{"formula": "B-niobium pentoxide", "sg": "C2/c", "case": "Nb-site Ir", "xc": "r²SCAN", "distance between Ir and its nearest neighbor O in the +4 charge state [Å]": 1.78, "Δr(Ir) from the lattice site, q = +4 [Å]": 0.22, "distance between Ir and its nearest neighbor O in the +3 charge state [Å]": 1.81, "Δr(Ir) from the lattice site, q = +3 [Å]": 0.21, "distance between Ir and its nearest neighbor O in the +2 charge state [Å]": 1.80, "Δr(Ir) from the lattice site, q = +2 [Å]": 0.19}
{"formula": "tetragonal PbTiO3", "sg": "P4mm", "case": "Ir on Ti's site", "xc": "DD-RSH-CAM", "distance between Ir and its nearest neighbor O in the +2 charge state [Å]": 1.76, "Δr(Ir) from the lattice site, q = +2 [Å]": 0.39, "distance between Ir and its nearest neighbor O in the +1 charge state [Å]": 1.75, "Δr(Ir) from the lattice site, q = +1 [Å]": 0.38, "distance between Ir and its nearest neighbor O in the 0 charge state [Å]": 1.86, "Δr(Ir) from the lattice site, q = 0 [Å]": 0.35}
{"formula": "hexagonal lanthanum oxide", "case": "La-site Ir", "xc": "HSE", "remark": "this charge state isn't settled", "distance between Ir and its nearest neighbor O in the -2 charge state [Å]": 2.05, "Δr(Ir) from the lattice site, q = -2 [Å]": 1.28, "distance between Ir and its nearest neighbor O in the -4 charge state [Å]": 2.04, "Δr(Ir) from the lattice site, q = -4 [Å]": 1.34}
{"formula": "HfSiO4 (hafnium silicate)", "sg": "I41/amd", "case": "Hf-site Ir", "xc": "HSE", "remark": "this charge state isn't settled", "distance between Ir and its nearest neighbor O in the +3 charge state [Å]": 1.94, "Δr(Ir) from the lattice site, q = +3 [Å]": 0.21, "distance between Ir and its nearest neighbor O in the +2 charge state [Å]": 1.94, "Δr(Ir) from the lattice site, q = +2 [Å]": 0.24, "distance between Ir and its nearest neighbor O in the +1 charge state [Å]": 1.99, "Δr(Ir) from the lattice site, q = +1 [Å]": 0.24}